First-principles data

Task: estimate the PBEsol+SOC result for Pt5ZnP in P4/mmm.
Answer: electrical resistivity along the a axis at 300 K 25 μΩ-cm and c-axis resistivity at 300 K 31 μΩ-cm

Task: estimate the DFT (r2SCAN) result for In1 Nd1 Ni2 in Pmma, #51.
Answer: electrical resistivity along the a axis at 300 K 22 μΩ-cm, 300 K resistivity in the b direction 21 μΩ-cm and c-axis resistivity at 300 K 35 μΩ-cm

Task: estimate the PBEsol+SOC result for WSi in P4/nmm.
Answer: electrical resistivity along the a axis at 300 K 17 μΩ-cm and c-axis resistivity at 300 K 17 μΩ-cm

Q: What does DFT (PBEsol) give for As4 Nb5 Pd4 in I4/m, #87?
A: The electrical resistivity along the a axis at 300 K is 90 μΩ-cm and the c-axis resistivity at 300 K is 85 μΩ-cm.

Task: estimate the DFT (PBEsol) result for Gd1 Tl3 in Pm-3m, #221.
Answer: electrical resistivity along the a axis at 300 K 20 μΩ-cm, 300 K resistivity in the b direction 19 μΩ-cm and c-axis resistivity at 300 K 19 μΩ-cm

Task: estimate the DFT (PBEsol) result for B3 Rh7 Zn5 in Pmma, #51.
Answer: electrical resistivity along the a axis at 300 K 19 μΩ-cm, 300 K resistivity in the b direction 8.2 μΩ-cm and c-axis resistivity at 300 K 45 μΩ-cm

Q: What does PBEsol+SOC give for Ca4PtZn3 in Pmm2?
A: The electrical resistivity along the a axis at 300 K is 33 μΩ-cm, the 300 K resistivity in the b direction is 20 μΩ-cm and the c-axis resistivity at 300 K is 55 μΩ-cm.

Task: estimate the DFT (PBEsol) result for Co4 Fe1 in I4/m, #87.
Answer: electrical resistivity along the a axis at 300 K 3.3 μΩ-cm and c-axis resistivity at 300 K 3.7 μΩ-cm

Q: What does PBEsol+SOC give for Pt1 W1 in Pmma, #51?
A: The electrical resistivity along the a axis at 300 K is 19 μΩ-cm, the 300 K resistivity in the b direction is 14 μΩ-cm and the c-axis resistivity at 300 K is 48 μΩ-cm.

Q: What does PBEsol+SOC give for Al3 Au1 Y1 in I4mm, #107?
A: The electrical resistivity along the a axis at 300 K is 15 μΩ-cm and the c-axis resistivity at 300 K is 31 μΩ-cm.

Task: estimate the DFT (r2SCAN) result for BaPt2Ga4 in Immm.
Answer: electrical resistivity along the a axis at 300 K 11 μΩ-cm, 300 K resistivity in the b direction 22 μΩ-cm and c-axis resistivity at 300 K 28 μΩ-cm

Task: estimate the DFT (r2SCAN) result for Al1 Ga2 Ta1 in I-4m2, #119.
Answer: electrical resistivity along the a axis at 300 K 24 μΩ-cm and c-axis resistivity at 300 K 36 μΩ-cm

Task: estimate the PBEsol+SOC result for Sr3Al2Sn2 in Immm.
Answer: electrical resistivity along the a axis at 300 K 36 μΩ-cm, 300 K resistivity in the b direction 54 μΩ-cm and c-axis resistivity at 300 K 310 μΩ-cm

Q: What does DFT (r2SCAN) give for YB in R-3m?
A: The electrical resistivity along the a axis at 300 K is 38 μΩ-cm and the c-axis resistivity at 300 K is 58 μΩ-cm.

Task: estimate the DFT (r2SCAN) result for Al1 Fe3 Si2 in P4/mmm, #123.
Answer: electrical resistivity along the a axis at 300 K 8.2 μΩ-cm and c-axis resistivity at 300 K 9.0 μΩ-cm

Q: What does DFT (r2SCAN) give for Ho3 Rh9 Si2 Sn3 in P-62m, #189?
A: The electrical resistivity along the a axis at 300 K is 92 μΩ-cm and the c-axis resistivity at 300 K is 16 μΩ-cm.

Q: What does PBEsol+SOC give for Pt2PdIn in P4/mmm?
A: The electrical resistivity along the a axis at 300 K is 23 μΩ-cm and the c-axis resistivity at 300 K is 26 μΩ-cm.

Q: What does PBEsol+SOC give for Ag3 Sn1 in Imm2, #44?
A: The electrical resistivity along the a axis at 300 K is 7.7 μΩ-cm, the 300 K resistivity in the b direction is 8.1 μΩ-cm and the c-axis resistivity at 300 K is 7.5 μΩ-cm.
As measured, Ag3 Sn1 (Cu3Ti type (oP8), Pmmn) has a resistivity of 12.5 μΩ cm.

Q: What does PBEsol+SOC give for Au1 Bi2 Pd1 in P-3m1, #164?
A: The electrical resistivity along the a axis at 300 K is 17 μΩ-cm and the c-axis resistivity at 300 K is 29 μΩ-cm.

Q: What does DFT (r2SCAN) give for Mg1 Rh3 Y3 Zn2 in Amm2, #38?
A: The electrical resistivity along the a axis at 300 K is 32 μΩ-cm, the 300 K resistivity in the b direction is 40 μΩ-cm and the c-axis resistivity at 300 K is 36 μΩ-cm.

Q: What does DFT (r2SCAN) give for Al1 Ge1 Mg2 Rh4 in P4/mmm, #123?
A: The electrical resistivity along the a axis at 300 K is 3.6 μΩ-cm and the c-axis resistivity at 300 K is 4.0 μΩ-cm.

Q: What does DFT (PBEsol) give for B4 Rh1 Y1 in Pbam, #55?
A: The electrical resistivity along the a axis at 300 K is 34 μΩ-cm, the 300 K resistivity in the b direction is 32 μΩ-cm and the c-axis resistivity at 300 K is 60 μΩ-cm.

Q: What does DFT (r2SCAN) give for Ta4NbRh in Cmmm?
A: The electrical resistivity along the a axis at 300 K is 10 μΩ-cm, the 300 K resistivity in the b direction is 21 μΩ-cm and the c-axis resistivity at 300 K is 11 μΩ-cm.

Task: estimate the DFT (r2SCAN) result for Al3 Ca2 Ir1 in P6$_{3}$/mmc, #194.
Answer: electrical resistivity along the a axis at 300 K 41 μΩ-cm and c-axis resistivity at 300 K 42 μΩ-cm